Simulation summary

At the r2SCAN level, an O atom (bonded to 2 In and 1 Zn; 3.46 Å from the defect) at an O vacancy (charge +2; the missing O was bonded to 2 Ga and 1 Zn; nearest metals Zn at 2.3 Å, Ga at 2.5 Å, Ga at 2.7 Å, In at 3.3 Å and Ga at 3.8 Å) in a-InGaZnO₄ at a low density of 5.24 g/cm³ (remark: not checked against measurements; a learned potential made the glass; includes a lasting rearrangement of the glass; without the cell's charged background, about 0.2 eV higher per unit of positive charge; with the core hole its sign may differ) shows an initial-state O 1s binding energy relative to the average for oxygen in the defect-free film of -0.20 eV and an initial-state O 1s core-level shift (CLS) from the same atom's binding energy in the pristine structure of 0.42 eV.